DFT results

Q: What does PBEsol ΔSCF on r2SCAN+rVV10 geometries give for a surface Al atom (bonded to H and 3 O; 0.5 Å above the adsorbate-free surface's top heavy atom) beside reacted Si2H6 (split into H5Si2 (on O) and H (on Al)) on clean α-Al₂O₃(0001) (at a coverage of 0.73/nm²) (remark: its lab check passed, but had no case like this; its calibration, in a metal, may not carry over; other products may be lower)?
A: The Al 2p3/2 XPS binding energy referred to the vacuum level of the surface before adsorption and calibrated to a single measured peak is 78.36 eV.